First-principles data

Within ωB97M-V/SMD//B3LYP-D4, the first transition state of Al-O bond breaking in the aqueous etching of Al₂O₃ by HF (modeled with the AlCl₂(H₂O)-OAl(OH)₂(H₂O) cluster) (3 further explicit waters, etchant at 1 mol/L, a path on which the metal first binds the new group; at this point: Al-F forms) is found to have a Wiberg bond index of the Al–O bond to the leaving group of 0.45, an IAO-derived charge of the aluminum center of 1.22 e, a charge of the departing O atom in the intrinsic atomic orbital basis of -0.88 e and an Al-F WBO (bond being formed) of 0.13.